Computed values

| Formula | System | Method | Remark | Thermochemical threshold at 0 K [eV] |
|---|---|---|---|---|
| the gas-phase ion-pair formation e⁻ + MoO(OEt) → Mo(OEt)⁺ + O⁻ + e⁻ | - | PBE0-D3(BJ)//ωB97X-D3(BJ) | not checked against measurements | 12.19 |
| electron-induced dipolar dissociation of gaseous MoF2Cl into F⁻ and MoFCl⁺ | - | CCSD(T)//ωB97X-D3(BJ) | not checked against measurements | 10.68 |
| gas-phase dissociative ionization e⁻ + TiCp2Me → TiCpMe⁺ + Cp + 2 e⁻ | - | B2GP-PLYP-D3(BJ)//ωB97X-D3(BJ) | not checked against measurements | 10.32 |
| the gas-phase dissociative ionization e⁻ + PH2Cl → PHCl + H⁺ + 2 e⁻ | - | B2GP-PLYP-D3(BJ)//ωB97X-D3(BJ) | not checked against measurements | 16.74 |
| gas-phase dissociative ionization e⁻ + InMe(NEtMe) → In(NEtMe)⁺ + CH3 + 2 e⁻ | - | B2GP-PLYP-D3(BJ)//ωB97X-D3(BJ) | not checked against measurements | 7.49 |
| the gas-phase dissociative electron attachment e⁻ + Pt(OAc)2 → Pt(OAc)⁻ (rearranged) + OAc | - | PBE0-D3(BJ)//ωB97X-D3(BJ) | not checked against measurements | 2.59 |
| electron-induced dipolar dissociation of gaseous TaH3 into H⁻ and TaH2⁺ | - | PBE0-D3(BJ)//ωB97X-D3(BJ) | not checked against measurements | 9.93 |
| gas-phase dissociative electron attachment e⁻ + SiMe(OH)3 → SiMe(OH)2⁻ + OH | - | B2GP-PLYP-D3(BJ)//ωB97X-D3(BJ) | not checked against measurements | 4.79 |
| the gas-phase dissociative electron attachment e⁻ + WPhCl5 → WPhCl4 + Cl⁻ | - | PBE0-D3(BJ)//ωB97X-D3(BJ) | not checked against measurements | -1.66 |
| dissociation of an isolated TiCl(OH) molecule into Ti(OH) and Cl⁻ upon capture of a free electron | - | ωB97M-V//ωB97X-D3(BJ) | not checked against measurements; a ground state's spin is unsure | 1.61 |
| gas-phase dissociative electron attachment e⁻ + GaCl2(dmp) → GaCl2⁻ + dmp | dmp: 3-dimethylaminopropyl | ωB97M-V//ωB97X-D3(BJ) | not checked against measurements | 1.07 |
| dissociation of an isolated WHCl2 molecule into WHCl and Cl⁻ upon capture of a free electron | - | PBE0-D3(BJ)//ωB97X-D3(BJ) | not checked against measurements | 0.96 |
| the gas-phase dissociative ionization e⁻ + Ge(SiH3)3 → Ge(SiH3)2 + SiH3⁺ + 2 e⁻ | - | PBE0-D3(BJ)//ωB97X-D3(BJ) | not checked against measurements | 10.63 |
| dissociative electron attachment to gas-phase TaF2(NH2) forming NH2⁻ and TaF2 | - | B2GP-PLYP-D3(BJ)//ωB97X-D3(BJ) | not checked against measurements; a ground state's spin is unsure | 3.92 |
| GaBr2⁻ formation by electron attachment to gas-phase GaClBr2 with loss of a neutral chlorine atom | - | PBE0-D3(BJ)//ωB97X-D3(BJ) | not checked against measurements | 0.95 |
| dissociation of an isolated BiOCl molecule into BiO and Cl⁻ upon capture of a free electron | - | CCSD(T)//ωB97X-D3(BJ) | not checked against measurements | -0.70 |